HfZr3O8 in Pmm2, V substituting for Zr (site 2 of 2), 1 in 6 | PBE | a-axis length 3.584 Å | lattice parameter b 7.227 Å | length of lattice vector c 5.294 Å | doped-site bond distance d<sub>avg</sub>, averaged over the 4 nearest neighbours 1.844 Å | per-atom volume change ΔV/V<sub>0</sub> -0.721 %
Pt<sub>2</sub>GeSi, (100)-oriented film, about 7 Å thick (on the ordered crystal's own axes) | LDA | a-axis length 5.669 Å | lattice parameter b 5.965 Å | average nearest-neighbor distance 2.390 Å | thickness t measured between outermost atomic centres 5.758 Å